According to HSE06, the F$_{\mathrm{O}}$–Ti$_{\mathrm{Hf}}$ center in HfO$_2$ (hafnium dioxide) (Pca2$_1$) (charge +2, spin 1/2, on the O site with 3 Hf at a mean 2.10 Å, about C1 symmetry, nucleus: Hf with 7 O at 2.11 to 2.22 Å, 2.16 Å from the atom with the most spin) (remark: hardly checked against measurements for such a metal; the electron may be partly the host's own; the isotropic part lacks core polarization) has a principal ¹⁷⁷Hf hyperfine value (smallest in size) of -14.6 MHz, a principal ¹⁷⁷Hf hyperfine value (middle in size) of -14.7 MHz and a principal ¹⁷⁷Hf hyperfine value (largest in size) of -16.3 MHz.